First-principles data

* B diffusion along the Σ5 (210)[001] symmetric tilt grain boundary in fcc Cu: RPBE (remark: the same calculation in r2SCAN missed its lab check) segregation energy from the Cu lattice interior, most stable bulk site as reference (negative = stable segregation) -1.25 eV